Within PET-OMat-S (machine-learned potential), the ScNiSn(110) surface in F-43m, no. 216 (d_slab = 4.3 Å) is found to have a surface energy of 1.2 J/m².